BaRh4Bi12 (space group Im-3, cubic)
functional: r2SCAN+rVV10
remark: metallic, and in good metals electrons carry most of the heat
bulk/shear modulus ratio: 2.18
longitudinal acoustic velocity: 3.44 km s⁻¹
transverse speed of sound: 1.84 km s⁻¹
Debye sound velocity vD: 2.05 km s⁻¹
Debye temperature TD: 203 K
κL,min: 0.44 W/mK

SmMgPt (space group P-62m, hexagonal)
functional: DFT-r2SCAN
remark: metallic, and in good metals electrons carry most of the heat
bulk/shear modulus ratio: 3.77
longitudinal acoustic velocity: 3.55 km s⁻¹
transverse speed of sound: 1.57 km s⁻¹
Debye sound velocity vD: 1.77 km s⁻¹
Debye temperature TD: 188 K
κL,min: 0.47 W/mK

Ba3Rh2Sn4 (space group C2/m, monoclinic)
functional: DFT-r2SCAN
remark: metallic, and in good metals electrons carry most of the heat
bulk/shear modulus ratio: 2.20
longitudinal acoustic velocity: 3.25 km s⁻¹
transverse speed of sound: 1.73 km s⁻¹
Debye sound velocity vD: 1.93 km s⁻¹
Debye temperature TD: 185 K
κL,min: 0.39 W/mK

K2CdPb (space group Cmcm, orthorhombic)
functional: DFT-r2SCAN
bulk/shear modulus ratio: 1.70
longitudinal acoustic velocity: 2.43 km s⁻¹
transverse speed of sound: 1.40 km s⁻¹
Debye sound velocity vD: 1.55 km s⁻¹
Debye temperature TD: 137 K
κL,min: 0.25 W/mK